formula; space group; theory; result
MgScInSe3; Cmcm; r2SCAN+rVV10; "mean net atomic charge of Mg from Bader analysis 1.64 e; mean net atomic charge of Sc from Bader analysis 1.80 e; mean net atomic charge of In from Bader analysis 0.65 e; mean net atomic charge of Se from Bader analysis -1.36 e"
CaIrO3; P6322; r2SCAN; "mean net atomic charge of Ca from Bader analysis 1.63 e; mean net atomic charge of Ir from Bader analysis 1.63 e; mean net atomic charge of O from Bader analysis -1.09 e"
Ba4SrAl5Ge; P-6m2; r2SCAN; "mean net atomic charge of Ba from Bader analysis 1.05 e; mean net atomic charge of Sr from Bader analysis 1.29 e; mean net atomic charge of Al from Bader analysis -0.66 e; mean net atomic charge of Ge from Bader analysis -2.20 e"
Pt3Au2In8; Cmmm; r2SCAN; "mean net atomic charge of Pt from Bader analysis -1.11 e; mean net atomic charge of Au from Bader analysis -1.05 e; mean net atomic charge of In from Bader analysis 0.68 e"